| Crystal | Symmetry | Case | Functional | Remark | Result |
|---|---|---|---|---|---|
| anticotunnite Li2S | - | - | DFT (r2SCAN) | - | rms displacement at 298 K (Li, a) 0.142 Å; rms displacement at 298 K (Li, b) 0.151 Å; rms displacement at 298 K (Li, c) 0.139 Å; rms displacement at 298 K (S, a) 0.098 Å; rms displacement at 298 K (S, b) 0.105 Å; rms displacement at 298 K (S, c) 0.101 Å |
| CdCu2S3SeSn | Cm, No. 8 | - | r2SCAN+SOC | The undoped crystal's own electrons and holes change the coefficient by 10 μV/K or more up to 10¹⁸ per cm³ at 300 K, up to 10¹⁹ at 600 K and up to 10²⁰ at 900 K, and the second set's often at heavier doping and lower temperature too. Those values, of which some even have their sign reversed, hang on the gap, and on giving electrons and holes the same relaxation time. r2SCAN usually makes a gap too narrow. HSE06 gives these bands a gap of 0.97 eV | undoped conductivity over relaxation time (300 K) 0.026 ×10¹⁸ per Ω m s; undoped conductivity over relaxation time (600 K) 0.52 ×10¹⁸ per Ω m s; undoped conductivity over relaxation time (900 K) 1.6 ×10¹⁸ per Ω m s |
| HgMg2Se5Zn2 | I-4m2, No. 119 | hole transport | HSE06+SOC | - | Seebeck coefficient at 300 K (doping 1e+18 per cm³) 508 μV/K; Seebeck coefficient at 300 K (doping 1e+19 per cm³) 316 μV/K; Seebeck coefficient at 300 K (doping 1e+20 per cm³) 159 μV/K; Seebeck coefficient at 300 K (doping 1e+21 per cm³) 47 μV/K |
| GeO3Sn | R-3, No. 148 | hole transport | r2SCAN+SOC | - | Seebeck coefficient at 900 K (doping 1e+18 per cm³) 560 μV/K; Seebeck coefficient at 900 K (doping 1e+19 per cm³) 364 μV/K; Seebeck coefficient at 900 K (doping 1e+20 per cm³) 180 μV/K; Seebeck coefficient at 900 K (doping 1e+21 per cm³) 72 μV/K |